Calculated properties

| compound | symmetry | system | method | P-wave modulus (AMSET input) [GPa] |
|---|---|---|---|---|
| CuGa₃P₂Se₂ | Fmm2 | temperature: 600, bands: hse06, carriers: holes, doping: 19 | strained cells' stresses (r²SCAN) | 135 |
| KNbSe₂ | P6₃/mmc | - | strained cells' stresses (r²SCAN+rVV10) | 124 |
| antiperovskite Mg₃AsN | Pm3̄m | - | strained cells' stresses (r²SCAN+rVV10) | 206 |
| ScSb3Te6 | R-3m | - | strained cells' stresses (r²SCAN+rVV10) | 55 |
| Cd₂ZnSe₂S | Cmc2₁ | - | strained cells' stresses (r²SCAN+rVV10) | 87 |
| Cu2Al2SeS3 | C2 | - | strained cells' stresses (r²SCAN) | 133 |
| alpha-GeS | - | - | strained cells' stresses (r²SCAN+D4) | 58 |
| Mg6Se5S | C2/m | - | strained cells' stresses (r²SCAN) | 133 |
| stannite-type Cu₂ZnSiS₄ | - | - | strained cells' stresses (r²SCAN) | 140 |
| RbCu₂TaS₄ | Ama2 | - | strained cells' stresses (r²SCAN) | 39 |
| Cu₂SiSe₂S | Cmc2₁ | - | strained cells' stresses (r²SCAN) | 122 |
| greenockite (CdS) | - | temperature: 600, bands: hse06, carriers: electrons, doping: 19 | strained cells' stresses (r²SCAN+rVV10) | 84 |
| Mg₃BN₃ | P6₃cm | temperature: 900, bands: hse06, carriers: holes, doping: 19 | strained cells' stresses (r²SCAN) | 165 |
| Bi₃SbTe₆ | R3̄m | - | strained cells' stresses (r²SCAN+rVV10) | 55 |
| AlTaO4 | C2/m | - | strained cells' stresses (r²SCAN) | 321 |
| Tl₂MgSnTe₄ | I4̄2m | - | strained cells' stresses (r²SCAN+rVV10) | 46 |
| TlLaTe₄ | P4/nbm | - | strained cells' stresses (r²SCAN+rVV10) | 57 |
| Ca3SnSe4 | P4/mmm | - | strained cells' stresses (r²SCAN+rVV10) | 99 |
| InSe₂ | C2/m | - | strained cells' stresses (r²SCAN+rVV10) | 54 |
| wurtzite-derived Mg2SbN3 | Cmc21 | - | strained cells' stresses (r²SCAN+rVV10) | 212 |
| BiAl₂S₄ | P4/nnc | - | strained cells' stresses (r²SCAN+rVV10) | 59 |
| SrBiO2I | Cmcm | - | strained cells' stresses (r²SCAN+rVV10) | 79 |
| Cu₂ZnSiTe₂Se₂ | C2 | temperature: 600, bands: hse06, carriers: electrons, doping: 19 | strained cells' stresses (r²SCAN) | 100 |
| ilmenite-type CuVO₃ | R3̄ | - | strained cells' stresses (r²SCAN+U) | 188 |
| Al₂CO | R3̄m | - | strained cells' stresses (r²SCAN) | 386 |
| CdIn₂SiAs₄ | I4̄2m | - | strained cells' stresses (r²SCAN+rVV10) | 106 |
| K₂MgSnTe₄ | I4̄2m | - | strained cells' stresses (r²SCAN+rVV10) | 39 |
| ordered Mg₀.₅Zn₀.₅S | P4̄m2 | - | strained cells' stresses (r²SCAN) | 104 |
| Li₂ZnSiTe₄ | I4̄2m | - | strained cells' stresses (r²SCAN) | 51 |
| BaCuCl₃ | P2₁/c | - | strained cells' stresses (r²SCAN+rVV10) | 46 |
| ordered ZnTe₀.₈S₀.₂ | Imm2 | - | strained cells' stresses (r²SCAN) | 89 |
| ZnGaAsS | R3m | - | strained cells' stresses (r²SCAN+rVV10) | 132 |